4H-SiC (P63mc), C on Si's site next to vanadium (V, which isn't a vacancy) on Si's site, 4H polytype, charge 0, spin 1/2, on the quasi-cubic site of Si and the quasi-cubic site of Si, about C1 symmetry, nucleus: Si with 4 C at 1.87 to 1.89 Å, 3.06 Å from the atom with the most spin by PBEsol on HSE06 geometries => atomic spin population (Voronoi partitioning) 0.012 electrons
baddeleyite-type hafnium oxide, Lu$_{\mathrm{Hf}}$–Cu$_{\mathrm{i}}$ pair, charge -1, spin 1/2, about C1 symmetry, nucleus: Hf with 7 O at 2.08 to 2.30 Å and 1 Cu at 2.59 Å, 2.59 Å from the atom with the most spin by HSE06 (remark: this charge is never the stable one) => atomic spin population (Voronoi partitioning) 0.167 electrons, s-orbital spin population in the atom's PAW sphere 0.002 electrons, p-projected spin magnetization within the atom's PAW sphere 0.005 electrons, integrated d spin density inside the atomic PAW sphere 0.147 electrons